Simulation summary

compound; symmetry; theory; remark; heat of formation [eV per atom]; observed
iron antimonide (FeSb2); I4/mcm, no. 140; LDA; "not the ground state; doubtful: it includes the strain energy of another functional's geometry"; 0.21; FeSb2 (Pnnm): formation enthalpy = -15.1 kJ/mol (298 K)
Rb2KAlF6; Fm-3m; PBEsol+D3; -; -3.36; -
intermetallic FeRu3Zn2Pb2; I4mm, no. 107; PBE; -; 0.39; -
zirconium titanium silicide (ZrTi3Si4); Pm, no. 6; LDA; -; -0.87; -
thallium copper zirconium nitride (TlCuZrN2); P-4m2, no. 115; PET-OMat-S (machine-learned potential); -; -0.35; -
intermetallic TlInBi2; P4/mmm, no. 123; SevenNet-0 (machine-learned potential); -; 0.01; -
titanium platinum silicide (Ti3PtSi4); Pm, no. 6; LDA; doubtful: it includes the strain energy of another functional's geometry; -0.66; -
Cs2Zn3N2O; P6/mmm; PBE+D3(BJ); -; 0.05; -
Mg2SSe; Cm, no. 8; SCAN; doubtful: it includes the strain energy of another functional's geometry; -1.56; -
vanadium niobium nitride (VNb2N3); P-3m1, no. 164; PET-OMat-S (machine-learned potential); -; -0.94; -
LiSe2NbO7; Cmcm, no. 63; LDA; doubtful: it includes the strain energy of another functional's geometry; -1.84; -
ScZn2Ge; P4/mmm; PBEsol; -; -0.46; -